Ti(NH)Br₂ adsorbed on TiN(100) exposing both N and Ti atoms was studied in optB88-vdW//rev-vdW-DF2 (remark: the same calculation in rev-vdW-DF2 missed its lab check), where its ΔE_f [Ti(s), HBr(g), NH₃(g), H₂(g) reference] equals -5.54 eV.